the cadmium zinc selenide CdZn4Se5 in #119 (-0.8% uniaxial deformation along [110]) was studied in DFT (PBE), where its avg. transverse strain εT equals 0.300 %.

Within DFT (PBE), La2FeScO6 in R-3 (-3% uniaxial strain along [0001]) (remark: doubtful: the run may have ended in a false, metastable or unconverged electronic or spin state) is found to have an avg. transverse strain εT of 0.882 %.

Within DFT (PBEsol), InGa4P4Sb in #160 (-0.5% uniaxial deformation along [0001]) is found to have an avg. transverse strain εT of 0.104 %.

chalcopyrite CuGaSe2 in #122 (+2% uniaxial deformation along [110]) was studied in DFT (PBEsol), where its avg. transverse strain εT equals -0.602 %.

Within DFT (PBEsol), FeCoPd intermetallic in #156 (-1% uniaxial deformation along [0001]) is found to have an avg. transverse strain εT of 0.419 %.

Within DFT (PBE), Sc2Ni2Sn intermetallic in #127 (-0.75% uniaxial deformation along [001]) is found to have an avg. transverse strain εT of 0.260 %.

Ga7P3Sb4 in #160 (-1% uniaxial deformation along [0001]) was studied in DFT (PBEsol), where its avg. transverse strain εT equals 0.209 %.

Within DFT (PBEsol), LiNbS3 in R-3 (-1.5% uniaxial strain along [1-100]) is found to have an avg. transverse strain εT of 0.417 %.